Compound & Space group & Theory & net magnetic moment μ [μB per atom] \\
\hline
Ge3Lu3Y2 & P63/mcm, no. 193 & r2SCAN meta-GGA & 0.00 \\
Ir2Os2SiTi3 & Pn-3m, no. 224 & r2SCAN meta-GGA & 0.13 \\